r²SCAN run on Ca2YCu9 in R-3m, #166 finished: nearest neighbours (Cu–Cu) = 2.47 Å, nearest neighbours (Y–Cu) = 2.94 Å, nearest neighbours (Ca–Cu) = 2.98 Å
r²SCAN run on LaYZn2Ge2 in P63/mmc, #194 finished: resistivity times mean free path along worst axis = 69.4 ×10⁻¹⁶ Ω m²
r²SCAN run on La4Ru3 in C2/m finished: elastic constant (C11) = 99.6 GPa, elastic constant (C12) = 54.6 GPa, elastic constant (C13) = 47.8 GPa, elastic constant (C22) = 69.3 GPa, elastic constant (C23) = 49.8 GPa, elastic constant (C33) = 88.6 GPa
r²SCAN run on CaIn2Ge in P4/mmm finished: states at the Fermi level = 0.42 per eV per atom
r²SCAN+rVV10 run on YScBiTe in R3m, #160 finished: electrons per atom (filled shells, Bi 6p) = 3.9, band centre from the Fermi level (filled shells, Bi 6p) = -2.71 eV, electrons per atom (filled shells, Te 5s) = 1.7, band centre from the Fermi level (filled shells, Te 5s) = -12.27 eV, electrons per atom (filled shells, Te 5p) = 4.6, band centre from the Fermi level (filled shells, Te 5p) = -3.94 eV
r²SCAN run on Mn2Cu3Ge in P63/mmc, #194 finished: mean Bader basin volume (Mn) = 12.7 Å³, mean Bader basin volume (Cu) = 12.9 Å³, mean Bader basin volume (Ge) = 16.2 Å³
HSE run on C12H14CdN4O7S in Cc, #9 finished: calculated least direct gap = 3.52 eV, calculated band gap with spin-orbit coupling = 3.52 eV
r²SCAN+rVV10 run on C16H17NO in P21, #4 finished: electron mass (at 10° from the normal to the ab plane) = 4.4 m_e, electron mass (at 10° from a) = 7.5 m_e, electron mass (along b) = 8.1 m_e
r²SCAN run on MnPt7Sb2 in I4/mmm, #139, recoil-free γ-ray resonance absorption by antimony-121 finished: isomer shift against InSb (Sb) = 2.17 mm/s, quadrupole coupling (Sb) = 1.58 mm/s, field gradient Vzz (Sb) = -3.60 ×10²¹ V/m², field gradient's asymmetry (Sb) = 0.00
r²SCAN run on Y2RhPtAl4 in Amm2, #38 finished: electrons per atom (filled shells, Y 4d) = 2.0, band centre from the Fermi level (filled shells, Y 4d) = -2.37 eV, electrons per atom (filled shells, Rh 4d) = 8.5, band centre from the Fermi level (filled shells, Rh 4d) = -2.80 eV, electrons per atom (filled shells, Pt 5d) = 9.0, band centre from the Fermi level (filled shells, Pt 5d) = -4.17 eV
r²SCAN+rVV10 run on C15H17NO5S2 in P21, #4 finished: mean Bader charge (C) = 0.25 e, mean Bader charge (H) = 0.14 e, mean Bader charge (O) = -1.24 e, mean Bader charge (N) = -1.31 e, mean Bader charge (S) = 0.65 e
r²SCAN run on YSc2Zr in C2/m, #12 finished: net moment = 0.00 μB/atom